At the r²SCAN level, B at a vacancy trap on the Si sublattice of nickel monosilicide (NiSi) (Pnma) (B with 6 Ni and 2 Si neighbors) shows a lowest of the three local vibrational mode energies of B (host atoms fixed) of 31 meV, a B vibrational energy ħω (middle of three modes, frozen host lattice) of 39 meV and a vibrational quantum hν of B in a rigid host (stiffest of three modes) of 57 meV.